Ru2Pt3 in R-3m, (10-11) surface, 4.7 Å film by GGA-PBEsol => calculated bandgap 0.0 eV
Li2PdSb in F-43m, cubic, neutral Pd-on-Li antisite defect (next to 4 Li and 4 Pd), 32-atom simulation cell by WC => density of electronic states g(E) within roughly 0.4 eV on either side of the Fermi level 0.334 states/eV per atom
In2AlN3(11-20) slab in P-3m1, trigonal, film 9.4 angstroms in thickness by HSE => E_vac − E_CBM 4.7 eV
RaSr3S4 in Cmmm, orthorhombic, neutral Sr interstitial, 32-atom simulation cell by r²SCAN => maximum atomic displacement in the host lattice 0.442 Å
Au6AgIn2, slab cut parallel to the (100) plane, approximately 9 Å thick by GGA-PBEsol => calculated bandgap 0.0 eV
FePtPdNi5 in P4/mmm, Mn substituting for Fe, 1 in 4 by GGA-PBEsol => lattice parameter a 3.671 Å, lattice constant c 6.973 Å, average bond length at the dopant site (12 nearest neighbors) 2.509 Å, volume change per atom 0.253 %
TiMoCu in P4/nmm, tetragonal, Ta-on-Ti substitution, 1 of 8 replaced by MACE-MPA-0 (machine-learned potential) => substitution energy 0.4 eV
rhombohedral Mn5Al8, Cr-on-Al substitution (next to 9 Al and 3 Mn), 1 of 16 replaced by r²SCAN (remark: doubtful) => lattice parameter a 12.84 Å, lattice constant c 7.825 Å, average bond length at the dopant site (12 nearest neighbors) 2.622 Å, volume change per atom 0.013 %
Cs2ReFBr5(100) slab in I4mm, tetragonal, film 14.9 angstroms in thickness by GGA-PBEsol (remark: not the ground state) => largest atomic spin magnetic moment 1.515 Bohr magnetons
ordered Hf2NiAs0.75P0.25 in Cm, monoclinic by optB88-vdW (remark: doubtful: it includes the strain energy of another functional's geometry) => E_mix (ref. Hf2NiP and Hf2NiAs, both P21/m) 2.158 meV atom⁻¹
RhBiS2 in R-3m, neutral S-on-Rh antisite, 28-atom cell, from the pure elements by GGA-PBEsol => defect formation enthalpy ΔHf 2.6 eV
K2MnI5(100) slab in I4mm, tetragonal, film 12.5 angstroms in thickness by r2SCAN+rVV10 => calculated bandgap 0.5 eV
Ag5Cu(11-20) slab in P-3m1, trigonal, film 8.5 angstroms in thickness by LDA (VWN) (remark: doubtful: it includes the strain energy of another functional's geometry) => E_surf 1.3 J m-2
Ba3Ga2Ge2(010) slab in Immm, orthorhombic, film 10.0 angstroms in thickness by HSE (remark: doubtful: it includes the strain energy of another functional's geometry) => E_surf 0.8 J m-2
Mg2La3In4 in C2/m, (001) surface, 17.2 Å film by GGA-PBEsol => work function 3.4 eV
MgCd5Te6(010) slab in Cm, monoclinic, film 13.7 angstroms in thickness by r2SCAN+D3(BJ)-ATM => E_vac − E_CBM 3.8 eV
MgV2HfO6 in R3, rhombohedral, Zr-on-Hf substitution, 1 of 4 replaced by PBE0-1/3 (remark: doubtful) => calculated largest energy gap near the Fermi level 4.361 eV
FeSi2 in P4/mmm, Mn substituting for Si, 1 in 16 by r²SCAN => substitution energy 0.3 eV
BaScAuSe3 in P21/m, neutral Ba vacancy, 24-atom cell, from the pure elements by PET-MAD-S 1.6 (machine-learned potential) => defect formation enthalpy ΔHf 5.5 eV
TiRh2Al(100) slab in I4/mmm, tetragonal, film 4.1 angstroms in thickness by HSE => calculated bandgap 0.0 eV
V10Mn(001) slab in C2/m, monoclinic, film 9.7 angstroms in thickness by HISS => calculated bandgap 0.0 eV
Fe3B4(010) slab in Immm, orthorhombic, film 4.4 angstroms in thickness by r²SCAN => net magnetic moment μ 0.8 μ_B/atom
Au3SnSb2 in I4/mmm, tetragonal, Bi-on-Sn substitution, 1 of 5 replaced by GGA-PBEsol => substitution energy 0.3 eV
HfWTi2O8, (100) film, about 10 Å thick ({100} on the underlying tetragonal axes), with S for the outermost O by GGA-PBEsol => mean nearest-neighbor separation 1.979 Å, thickness d from the bottommost to the topmost atom 10.52 Å, separation between a replacement atom and the closest atom in the rest of the thin film 2.187 Å
HfNi2Si2 in P4/nmm by GGA-PBEsol => formation energy per atom -0.8 eV/atom
ordered Mn2FeGe0.5Si0.5 in P-4m2, tetragonal by optPBE-vdW (remark: doubtful) => density of electronic states g(E) within roughly 0.4 eV on either side of the Fermi level 0.702 states/eV per atom, spin polarization around the Fermi energy 65.50 %, largest atomic spin magnetic moment 2.633 Bohr magnetons
NbW2ReSe8 in Imm2, orthorhombic, neutral F in an interstitial position, 24-atom simulation cell by r2SCAN+D3(BJ) => calculated gap between the highest occupied and lowest unoccupied levels 0.000 eV
Sn3PtS4Se4 in Pm, monoclinic, Bi-on-Sn substitution (next to 3 S and 3 Se), 1 of 6 replaced by BEEF-vdW => substitution energy 1.2 eV
Ta2SnO6 in C2/c, monoclinic by RS-DDH => calculated largest energy gap near the Fermi level 3.393 eV, calculated gap between the highest occupied and lowest unoccupied levels 3.393 eV
Rh2Al5 in P63/mmc, hexagonal, Co-on-Rh substitution (9-fold site), 1 of 8 replaced by HSE => substitution energy 1.8 eV
Hf5In3 in P4/mmm, tetragonal by BLYP (remark: doubtful: it includes the strain energy of another functional's geometry) => formation energy per atom 0.0 eV/atom
BaSrTlInI6 in R3 by LDA => effective mass of electrons 0.84 m₀